DFT results

We ran r²SCAN+rVV10 on BaCo2S3 (Cmcm) and found that its density of states within about 0.4 eV of the Fermi level is 0.494 states/eV per atom, its spin polarisation near the Fermi level is -53.13 % and its largest spin moment on one atom is 2.301 μB.
We ran HSE06 on a neutral missing barium atom in tetragonal BaCu2InS4 (barium copper indium sulfide) (I-42m) (32-site supercell) (remark: doubtful: the average over energy may be far from the value at the Fermi level itself, and can even change the other way) and found that its density of states within about 0.4 eV of the Fermi level is 0.283 states/eV per atom.
When MnIr3 (P63/mmc) is calculated with WC (remark: not the ground state), the density of states within about 0.4 eV of the Fermi level is 1.057 states/eV per atom, the spin polarisation near the Fermi level is 47.61 % and the largest spin moment on one atom is 2.236 μB.
We ran OFR2 on a neutral missing sulfur atom (site 2 of 4) in trigonal Nb6InS8 (niobium indium sulfide) (P3) (30-site supercell) and found that its density of states within about 0.4 eV of the Fermi level is 0.365 states/eV per atom.
When HfZrAu2 (P4mm) is calculated with r2SCAN, the density of states within about 0.4 eV of the Fermi level is 0.480 states/eV per atom.
When a neutral calcium-on-bismuth antisite defect in orthorhombic Ca5Si2Bi (Fmmm) (32-site supercell) is calculated with HISS, the density of states within about 0.4 eV of the Fermi level is 0.275 states/eV per atom.
We ran r2SCAN on C15 LaPt2 (Fd-3m) and found that its density of states within about 0.4 eV of the Fermi level is 0.475 states/eV per atom.
We ran r2SCAN on a neutral antimony-on-indium antisite defect (4-fold site) in rhombohedral AgIn4SbSe8 (R3m) (28-site supercell) and found that its density of states within about 0.4 eV of the Fermi level is 0.042 states/eV per atom.
When a neutral missing calcium atom in hexagonal Ca2Cu3Ga intermetallic (P6_3/mmc) (36-site supercell) is calculated with PBEsol, the density of states within about 0.4 eV of the Fermi level is 0.477 states/eV per atom.
When a scandium dopant on an iridium site in CuAu-type NbIr (substitution level 1/16) is calculated with r²SCAN+rVV10+SOC, the density of states within about 0.4 eV of the Fermi level is 0.725 states/eV per atom.
We ran r2SCAN on a neutral missing indium atom (12-fold site) in trigonal Y3AgIn5 intermetallic (P31m) (27-site supercell) and found that its density of states within about 0.4 eV of the Fermi level is 0.409 states/eV per atom.
When a neutral missing zirconium atom (site 2 of 3) in monoclinic Zr3TaWC5 (zirconium tantalum tungsten carbide) (Cm) (30-site supercell) is calculated with r²SCAN+SOC, the density of states within about 0.4 eV of the Fermi level is 0.305 states/eV per atom.
We ran r2SCAN on La substituting for In in In (Im-3m) (1 in 32) (remark: doubtful) and found that its density of states within about 0.4 eV of the Fermi level is 0.519 states/eV per atom.
When Ni substituting for Ru in Sc4RuPd3 (P4/mmm) (1 in 4) is calculated with HSE06, the density of states within about 0.4 eV of the Fermi level is 0.448 states/eV per atom.
We ran HSE06 on a neutral Ca-on-Au antisite in Ca2Pd3Au (R-3m) (24-atom cell) and found that its density of states within about 0.4 eV of the Fermi level is 0.303 states/eV per atom.
We ran r2SCAN on tetragonal Pt9Zn2In intermetallic (P4/mmm) and found that its density of states within about 0.4 eV of the Fermi level is 0.730 states/eV per atom.
When a vanadium dopant on a titanium site in tetragonal TiAl2 intermetallic (I4_1/amd) (substitution level 1/8) is calculated with PBEsol, the density of states within about 0.4 eV of the Fermi level is 0.502 states/eV per atom.
We ran SOGGA on an aluminum dopant on a platinum site in hexagonal Y2PtSi3 (yttrium platinum silicide) (P6/mmm) (substitution level 1/4) and found that its density of states within about 0.4 eV of the Fermi level is 0.311 states/eV per atom.
We ran rVV10 on a platinum dopant on a zirconium site in monoclinic zirconium triselenide (P2_1/m) (with 12.5% platinum) and found that its density of states within about 0.4 eV of the Fermi level is 0.163 states/eV per atom.
When a gold dopant on a ruthenium site in trigonal Ta2Ru intermetallic (P-3m1) (substitution level 1/12) is calculated with r²SCAN+SOC, the density of states within about 0.4 eV of the Fermi level is 0.507 states/eV per atom.
When tetragonal MgMn2Rh3 intermetallic (P4/mmm) is calculated with optB88-vdW, the density of states within about 0.4 eV of the Fermi level is 0.825 states/eV per atom, the spin polarisation near the Fermi level is 62.34 % and the largest spin moment on one atom is 3.291 μB.
We ran SOGGA on an aluminum dopant on a platinum site in tetragonal PtAu2Cu4 intermetallic (I4/mmm) (substitution level 1/4) and found that its density of states within about 0.4 eV of the Fermi level is 0.344 states/eV per atom.
We ran SOGGA on a neutral interstitial hydrogen atom in monoclinic Pd8AgZn2 intermetallic (C2/m) (33-site supercell) and found that its density of states within about 0.4 eV of the Fermi level is 0.793 states/eV per atom.
When Hf substituting for Nb in Nb2CSi (P63/mmc) (1 in 16) is calculated with MGGAC, the density of states within about 0.4 eV of the Fermi level is 0.357 states/eV per atom.